First-principles data

crystal  system  functional  remark  shortest Pt_ads–N_surf bond distance [Å]  shortest C_ads–Si_surf bond distance [Å]  largest Δd(Pt-C) on adsorption [Å]  largest C-C bond length change, adsorbed minus free molecule [Å]  largest Δd(C-H) on adsorption [Å]
Pt(MeCp)Me3 adsorbed on bare β-Si3N4(0001)  not dissociated, surface concentration 0.67E14 cm-2  r²SCAN+rVV10  partly dissociated, with a bond stretched by over 18%; the surface is metastable, as it has a lower form; at best metastable, as a reacted form is lower in r2SCAN+rVV10  2.30  1.89  0.771  0.076  0.023